Simulation summary

- cubic AsB (space group F-43m), extrinsic Frank partial, Burgers vector b = 1/3⟨111⟩, dislocation line ∥ ⟨110⟩, stacking fault plane (111), most stable core found, periodic dipole array, core–core distance 17 Å: r2SCAN meta-GGA (remark: not checked against measurements) prelogarithmic energy factor 0.612 eV/Å, excess volume per unit length, mean of the As and B cores 3.2 Å³/Å